With DFT-r2SCAN, we obtain for K2CsP in Fm-3m, #225 a volume per atom of 33.5 Å3/atom.

With r2SCAN+SOC, we obtain for CsMgAuS2 in Cmme a volume per atom of 27.3 Å3/atom.